## RhLaBN (space group P4/nmm)
DFT (PBEsol) results
E<sub>form</sub>: -1.18 eV atom⁻¹

## Zn<sub>2</sub>Mg<sub>2</sub>S<sub>3</sub>Te (space group Cm)
DFT (r2SCAN) results
E<sub>form</sub>: -1.12 eV atom⁻¹

## BiAg<sub>2</sub>Ca<sub>2</sub>Sb (space group Pmc2<sub>1</sub>)
r2SCAN+D3(BJ)-ATM results
E<sub>form</sub>: -0.73 eV atom⁻¹

## AlGa<sub>3</sub>In<sub>2</sub>Sb<sub>6</sub> (space group P-4m2)
DFT (PBEsol) results
E<sub>form</sub>: -0.09 eV atom⁻¹

## Al<sub>6</sub>Ag<sub>2</sub>CuCo<sub>6</sub> (space group Fmmm)
DFT (r2SCAN) results
remark: doubtful: it includes the strain energy of another functional's geometry
E<sub>form</sub>: -0.19 eV atom⁻¹

## RbBrF<sub>2</sub> (space group R-3m)
PET-MAD-S 1.6 (machine-learned potential) results
E<sub>form</sub>: -1.95 eV atom⁻¹

## Al<sub>2</sub>Ga<sub>3</sub>InAsSb<sub>5</sub> (space group P1)
DFT (r2SCAN) results
E<sub>form</sub>: -0.26 eV atom⁻¹

## AgRhTe<sub>4</sub> (space group P2/m)
DFT (PBEsol) results
E<sub>form</sub>: -0.23 eV atom⁻¹